{"formula": "FeS6Ta2", "sg": "Cm", "case": "at a temperature of 300 K", "xc": "r2SCAN+rVV10", "median phonon group velocity (heat-carrying modes, minimum-κ direction) [km s⁻¹]": 1.4, "median lifetime of heat-carrying phonons along the direction of lowest thermal conductivity [ps]": 110}